Computed values

According to DFT (PBEsol), substitutional Te on the In site in wurtzite indium phosphide (1 out of 24) (remark: doubtful: the moment doesn't fit the electron count, so bands are partly filled on this k-mesh) has a net spin moment of the cell of 0.751 μB and a largest spin moment on one atom of 0.178 μB.
At the DFT-LDA level, a neutral native Rh interstitial in trigonal RhCsSe2 (P-3m1, #164) (36-atom supercell) (remark: doubtful) shows a net spin moment of the cell of 0.002 μB and a largest spin moment on one atom of 0.000 μB.
At the DFT (r2SCAN) level, a neutral missing K atom (6-fold site) in rhombohedral MnK4Br6 (R-3c, #167) (44-atom supercell) shows a net spin moment of the cell of 19 μB and a largest spin moment on one atom of 4.558 μB.
According to DFT (PBEsol), a neutral missing vanadium atom in rhombohedral VAgF6 (R-3, #148) (32-atom supercell) (remark: doubtful) has a net spin moment of the cell of 0.407 μB and a largest spin moment on one atom of 0.049 μB.
According to DFT (r2SCAN), a neutral Li interstitial in Sc2MnS4 (Fd-3m) (28-atom cell) (remark: not the ground state; doubtful: the moment doesn't fit the electron count, so bands are partly filled on this k-mesh) has a net spin moment of the cell of 19.12 μB and a largest spin moment on one atom of 4.330 μB.
According to DFT (r2SCAN), a neutral native Mn interstitial in trigonal MnSrCs2Br6 (P-3m1, #164) (30-atom supercell) has a net spin moment of the cell of 18 μB and a largest spin moment on one atom of 4.603 μB.
According to r²SCAN+rVV10, substitutional Ag on the Sn site in orthorhombic strontium stannate (SrSnO3) (Imma, #74) (25% Ag-doped) has a net spin moment of the cell of 1 μB and a largest spin moment on one atom of 0.376 μB.
According to DFT (PBEsol), substitutional Co on the B site in cubic copper(I) tetracyanoborate (CuBC4N4) (P-43m, #215) (1 out of 4) has a net spin moment of the cell of 2 μB and a largest spin moment on one atom of 0.936 μB.
At the DFT (r2SCAN) level, F substituting for O in MnPbTeO6 (P312) (2.78% F) (remark: not the ground state) shows a net spin moment of the cell of 19 μB and a largest spin moment on one atom of 3.408 μB.
According to DFT (r2SCAN), substitutional Re on the Ge site in tetragonal germanium disulfide (GeS2) (P42/nmc, #137) (1 out of 8) (remark: doubtful: the moment doesn't fit the electron count, so bands are partly filled on this k-mesh) has a net spin moment of the cell of 0.852 μB and a largest spin moment on one atom of 0.413 μB.
At the DFT (PBEsol) level, substitutional Ce on the Ta site (site 1 of 2) in triclinic bismuth tantalate (BiTaO4) (P-1, #2) (1 out of 4) (remark: doubtful: the moment doesn't fit the electron count, so bands are partly filled on this k-mesh) shows a net spin moment of the cell of 0.833 μB and a largest spin moment on one atom of 0.140 μB.
According to mTASK, Sn substituting for S in zinc-blende BeS (F-43m) (1 in 16) has a net spin moment of the cell of 2 μB and a largest spin moment on one atom of 0.707 μB.
According to TM, Mo substituting for Al in Al2O3 (Pbcn) (12.5% Mo) has a net spin moment of the cell of 3 μB.
According to r²SCAN+D4, substitutional Na on the Ga site in alpha-copper gallium oxide (14.3% Na-doped) has a net spin moment of the cell of 2 μB and a largest spin moment on one atom of 0.261 μB.
At the DFT (r2SCAN) level, a neutral H interstitial defect in monoclinic MnBaAs2O8 (C2/m, #12) (36-atom supercell) (remark: not the ground state) shows a net spin moment of the cell of 10 μB and a largest spin moment on one atom of 3.346 μB.
According to DFT (r2SCAN), a neutral missing As atom (site 3 of 5) in monoclinic Al7P2As5 (Cm, #8) (42-atom supercell) has a net spin moment of the cell of 1 μB and a largest spin moment on one atom of 0.074 μB.
At the vdW-DF-cx level, Cd substituting for V in NbVO5 (Pnma) (1 in 4) shows a net spin moment of the cell of 3 μB and a largest spin moment on one atom of 1.005 μB.
At the r²SCAN+D3(BJ) level, As substituting for Li in LiNbO2 (P63/mmc) (1 in 8) shows a net spin moment of the cell of 2 μB and a largest spin moment on one atom of 0.778 μB.
According to DFT (r2SCAN), a neutral missing Ga atom (next to 4 Au and 8 Rh) in tetragonal Ga2AuRh4Fe (P4/mmm, #123) (32-atom supercell) (remark: doubtful) has a net spin moment of the cell of 20.43 μB.
According to DFT (PBEsol), substitutional Cl on the S site (next to 2 Hf and 1 Zr) in a sheet of TiZrHfS6 (3.33% Cl-doped) has a net spin moment of the cell of 0.998 μB and a largest spin moment on one atom of 0.122 μB.
At the PBEsol+U level, V substituting for Ti in CaTiF6 (R-3) (1 in 4) (remark: doubtful) shows a net spin moment of the cell of 1 μB.
According to DFT (PBEsol), a neutral native Ag interstitial in trigonal AgAuF6 (P312, #149) (24-atom supercell) has a net spin moment of the cell of 1 μB and a largest spin moment on one atom of 0.163 μB.
At the DFT (r2SCAN) level, substitutional Ru on the Al site in 3C-aluminum nitride (3.7% Ru-doped) (remark: doubtful: the run may have ended in a false, metastable or unconverged electronic or spin state) shows a net spin moment of the cell of 5 μB and a largest spin moment on one atom of 2.679 μB.
At the SCAN+rVV10 level, a neutral In vacancy in InAl5PAs5 (P3m1) (48-atom cell) (remark: doubtful: the moment doesn't fit the electron count, so bands are partly filled on this k-mesh) shows a net spin moment of the cell of 1.172 μB and a largest spin moment on one atom of 0.320 μB.